[one-shot HSE06 on r2SCAN+rVV10 orbitals and geometries] a free-standing (111) film of 3 cation layers cut from monoclinic (P21/c) Hf0.5Zr0.5O2, Hf and Zr in alternate planes, bare (remark: not checked against measurements): surface energy (mean of both faces) = 1.3 J/m2, energy relative to the bulk monoclinic (P21/c) phase = 651.5 meV per cation
[LDA on r2SCAN+rVV10 geometries] anatase TiO2 (101) (bulk I41/amd, free-standing slab, 4 cation layers), bare (remark: not checked against measurements): surface energy (mean of both faces) = 0.8 J/m2, magnitude of the difference between its faces' vacuum levels = 0.00 eV
[LDA on r2SCAN+rVV10 geometries] a free-standing (-111) film of 5 cation layers cut from monoclinic (P21/c) HfO2, bare (remark: not checked against measurements): surface energy (mean of both faces) = 1.4 J/m2, energy relative to the bulk monoclinic (P21/c) phase = 379.7 meV per cation, magnitude of the difference between its faces' vacuum levels = 0.00 eV
[r2SCAN+rVV10] free-standing (001) slab of polar orthorhombic (Pca21) ZrO2 with 8 cation layers, polar axis c, 1×2 cell, with 1 × (O²⁻ added on the positive face and O²⁻ taken off on the negative face) per 53 Å² cell (remark: not checked against measurements): surface energy (mean of both faces) = 2.1 J/m2, energy relative to the bulk monoclinic (P21/c) phase = 478.0 meV per cation, energy of the crystal that it was cut from relative to the bulk monoclinic (P21/c) phase = 34.8 meV per cation, vacuum level at the polarization's positive face minus that at its negative face = -0.15 eV
[r2SCAN+rVV10 on rescaled PBEsol geometries] (320)-oriented moly disilicide surface, C11b structure, unreconstructed, vicinal to (110) (remark: not checked against measurements): surface energy = 2.7 J/m2
[r2SCAN+rVV10 on rescaled PBEsol geometries] Ti (P63/mmc), (01-16) surface, unreconstructed, vicinal to (0001) (remark: not checked against measurements; run without spin, though a magnetic state lies lower): surface energy = 2.5 J/m2; vs experiment: Ti (Im-3m): mean surface energy 1.7 J/m² (high temperature, near melting point)
[PBEsol on r2SCAN+rVV10 geometries] a free-standing (0001) film of 8 cation layers cut from α (corundum, R-3c) Al2O3, indexed on a 4.8 × 4.8 × 13.0 Å cell, with 1 × (O replaced by NH) on each face per 20 Å² cell (remark: not checked against measurements): surface energy (mean of both faces, relative to the crystal and free NH3 and H2O at 0 K) = 3.0 J/m2, energy relative to the bulk α (corundum, R-3c) phase and free NH3 and H2O at 0 K = 458.9 meV per cation, energy change from the bare film (per O replaced by NH, taking up NH3 and giving off H2O, negative if favorable) = 1.412 eV
[rev-vdW-DF2] (111)-oriented orthorhombic zirconium disilicide surface (No. 63), outer planes as cut: Si2/Si/Zr/Zr at depths of 0.0/0.8/0.9/1.7 Å, axes: 3.7 × 14.8 × 3.7 Å (remark: not checked against measurements): surface energy (at mid-range chemical potentials) = 1.8 J/m2, surface energy (Si-poor limit) = 1.8 J/m2, surface energy (Si-rich limit) = 1.8 J/m2
[PBEsol on r2SCAN+rVV10 geometries] unsupported w-GaN(10-10) film (P6_3mc, 8 cation layers), bare (remark: not checked against measurements): surface energy (mean of both faces) = 1.8 J/m2, energy relative to the bulk wurtzite (P63mc) phase = 228.3 meV per cation, magnitude of the difference between its faces' vacuum levels = 0.00 eV
[RPBE//rev-vdW-DF2] ZrAl3 (I4/mmm), (101) surface, outer planes as cut: Al/Al/Al/Zr at depths of 0.0/0.5/1.0/1.5 Å, axes: 4.0 × 4.0 × 17.3 Å (remark: not checked against measurements): surface energy (at mid-range chemical potentials) = 1.7 J/m2
[RPBE//rev-vdW-DF2] IrSi (Pnma), (101) surface, outer planes as cut: Si/Ir2/Ir2/Si at depths of 0.0/0.2/1.9/2.1 Å, axes: 5.6 × 3.3 × 6.3 Å (remark: not checked against measurements): surface energy (at mid-range chemical potentials) = 2.5 J/m2
[PBEsol on r2SCAN+rVV10 geometries] unsupported slab model of β-Ga2O3(100) built from 6 cation layers of the C2/m crystal, indexed on a 12.2 × 3.0 × 5.8 Å cell, 2×1 cell, with 2 × (O replaced by NH) on each face per 35 Å² cell (remark: not checked against measurements): surface energy (mean of both faces, relative to the crystal and free NH3 and H2O at 0 K) = 0.9 J/m2, energy relative to the bulk β (C2/m) phase and free NH3 and H2O at 0 K = 156.9 meV per cation, energy change from the bare film (per O replaced by NH, taking up NH3 and giving off H2O, negative if favorable) = 0.291 eV
[LDA on rescaled PBEsol geometries] (354)-oriented cubic metallic rhodium surface (No. 225), unreconstructed, vicinal to (111) (remark: not checked against measurements): surface energy = 2.9 J/m2
[one-shot HSE06 on r2SCAN+rVV10 orbitals and geometries] cubic MgO (110) slab model (rock salt, Fm-3m, 3 cation layers, no substrate), bare (remark: not checked against measurements): surface energy (mean of both faces) = 2.5 J/m2, energy relative to the bulk rock salt (Fm-3m) phase = 1311.9 meV per cation
[LDA on r2SCAN+rVV10 geometries] unsupported w-ZnO(0001) film (P6_3mc, 2 cation layers), 2×2 cell, with 2 × (OH⁻ added on the positive face and H⁺ added on the negative face) per 36 Å² cell (remark: not checked against measurements): surface energy (mean of both faces, relative to the crystal and free H2O at 0 K) = 0.5 J/m2, energy relative to the bulk wurtzite (P63mc) phase and free H2O at 0 K = 257.7 meV per cation
[RPBE on rescaled PBEsol geometries] cubic niobium metal (No. 229), (6 5 -1) face, unreconstructed, vicinal to (110) (remark: not checked against measurements): surface energy = 2.0 J/m2
[LDA on rescaled PBEsol geometries] (30-34)-oriented hexagonal ruthenium metal surface (No. 194), unreconstructed, terrace ending in a close pair of planes, vicinal to (10-11), lowest-energy edge termination in PBEsol, whose least coordinated atom is Ru with 7 neighbours (remark: not checked against measurements): surface energy = 3.7 J/m2
[r2SCAN on r2SCAN+rVV10 geometries] a free-standing (110) film of 4 cation layers cut from rutile (P42/mnm) SnO2, at -2% biaxial strain, bare (remark: not checked against measurements): surface energy (mean of both faces, relative to the equally strained crystal) = 1.3 J/m2, energy relative to the bulk rutile (P42/mnm) phase without strain = 476.4 meV per cation, energy of the equally strained crystal that it was cut from relative to the bulk rutile (P42/mnm) phase without strain = 62.9 meV per cation, magnitude of the difference between its faces' vacuum levels = 0.01 eV
[r2SCAN on r2SCAN+rVV10 geometries] free-standing (01-11) film of 4 cation layers cut from hexagonal (P-3m1) La2O3, indexed on a 3.9 × 3.9 × 6.1 Å cell, bare (remark: not checked against measurements): surface energy (mean of both faces) = 0.7 J/m2, energy relative to the bulk hexagonal (P-3m1) phase = 318.8 meV per cation, magnitude of the difference between its faces' vacuum levels = 0.00 eV
[r2SCAN+rVV10] unsupported w-AlN(0001) film (P6_3mc, 4 cation layers), 2×2 cell, with 3 × (F⁻ added on the positive face and H⁺ added on the negative face) per 33 Å² cell (remark: not checked against measurements): surface energy (mean of both faces, relative to the crystal and free HF at 0 K) = 0.0 J/m2, energy relative to the bulk wurtzite (P63mc) phase and free HF at 0 K = 4.0 meV per cation
[LDA on rescaled PBEsol geometries] NiSi2, (221) surface, fluorite structure, unreconstructed, terrace ending in a whole Si-Ni-Si layer, vicinal to (111), third lowest-energy edge termination in PBEsol at midway chemical potentials, whose least coordinated atom is Si with 4 neighbours, with 1 more Si atom per period than the crystal and its terraces would have (remark: not checked against measurements): surface energy (chemical potentials midway between the pure elements' limits) = 1.6 J/m2
[rev-vdW-DF2] (001)-oriented monoclinic intermetallic CuAl surface (No. 12), outer planes as cut: Al/Al/Cu2/AlCu at depths of 0.0/0.2/1.5/2.8 Å, axes: 12.1 × 4.1 × 6.9 Å (remark: not checked against measurements): surface energy (at mid-range chemical potentials) = 1.6 J/m2, surface energy (Al-poor limit) = 1.6 J/m2, surface energy (Al-rich limit) = 1.6 J/m2